| formula | space group | functional | result |
|---|---|---|---|
| LaYMo2Si2C | Cm | r2SCAN | unscreened Drude ħω_p 1.90 eV; smallest eigenvalue of the unscreened plasma frequency tensor 1.55 eV; energy of the lowest plasmon mode 15.93 eV; α_s (opaque sample) 48 %; luminous transmittance of a 10 nm thick film 23 %; hyperbolic window width 0.00 eV |
| CuInLa2 | Fm-3m, no. 225 | r2SCAN | unscreened Drude ħω_p 2.70 eV; energy of the lowest plasmon mode 10.70 eV; Q_LSP (−ε′/ε″) at 633 nm 0.00; α_s (opaque sample) 42 %; luminous transmittance of a 10 nm thick film 24 %; mean ε2 over 800–2500 nm (interband only, no Drude term) 41 |